Simulation summary

According to PBEsol on HSE06 geometries, a potassium substitutional on gallium (KGa) in alpha-GaN (charge -1, spin 1/2, about Cs symmetry, nucleus: Ga with 4 N at 1.93 to 1.94 Å, 1.94 Å from the atom with the most spin, mean of 2 alike) has a CQ(⁶⁹Ga) of 12.4 MHz and an atomic spin population (Voronoi partitioning) of -0.004 electrons.